Calculations on La3CoC4 (C2/m) with r²SCAN yield an EFG Vzz (Co) of -6.87 ×10²¹ V/m², an electric field gradient asymmetry η at the cobalt nucleus of 0.32, an absolute value of the nuclear quadrupole coupling constant of cobalt of 69.8 MHz and a Co NQR frequency ν_NQR (highest line) of 14.8 MHz.